Calculated properties

r2SCAN+U run on Cd1 Fe1 Mo2 O8 (I4̄, no. 82) finished: smaller of the donor d-orbital contribution to the VBM and the acceptor d-orbital contribution to the CBM = 57 %
r2SCAN+U+rVV10 run on MnMoO4 (I41/a) finished: smaller of the donor d-orbital contribution to the VBM and the acceptor d-orbital contribution to the CBM = 42 %
r2SCAN+U run on F1 Mn1 O3 Ta1 (Pc, no. 7) finished: smaller of the donor d-orbital contribution to the VBM and the acceptor d-orbital contribution to the CBM = 54 %
r2SCAN+U run on Mn2 O6 Sb1 V1 (P2₁/c, no. 14) finished: smaller of the donor d-orbital contribution to the VBM and the acceptor d-orbital contribution to the CBM = 4 %
r2SCAN+U run on Mn1 O8 V2 Zr1 (C2/m, no. 12) finished: smaller of the donor d-orbital contribution to the VBM and the acceptor d-orbital contribution to the CBM = 52 %
r2SCAN+U run on K2 Mn1 O5 W1 (P4mm, no. 99) finished: smaller of the donor d-orbital contribution to the VBM and the acceptor d-orbital contribution to the CBM = 12 %
r2SCAN+U run on Hf1 Mn1 O8 V2 (I4̄m2, no. 119) finished: smaller of the donor d-orbital contribution to the VBM and the acceptor d-orbital contribution to the CBM = 56 %